Within ωB97X-D3(BJ), the transition state of the gas-phase ligand exchange Sc(MeCp)3 + AlCl3 → Sc(MeCp)2Cl + Al(MeCp)Cl2 (step 1 of the 2-step path with 2S+1 = 1) is found to have an interatomic distance R(Sc-C) for the bond cleaved during the reaction of 2.37 angstrom, a Mayer bond order for the scandium–carbon bond that undergoes cleavage in the reaction of 0.65, an interatomic distance R(Al-Cl) for the bond cleaved during the reaction of 2.18 angstrom, a Mayer bond order for the aluminum–chlorine bond that undergoes cleavage in the reaction of 0.94, a Sc–Cl distance (bond formed in the reaction) of 3.91 angstrom and a MBO of the Sc–Cl bond that forms in the reaction of 0.09.